We ran PET-OMat-S (machine-learned potential) on K2ZrCu2S4 (#12) and found that its formation enthalpy is -1.11 eV/atom.

We ran r²SCAN on W4Ta3ReSn4 (#38) (lattice parameters set to W4ReMo3Sn4 values) and found that its DOS near E_F (about ±0.4 eV) is 0.503 states/eV per atom.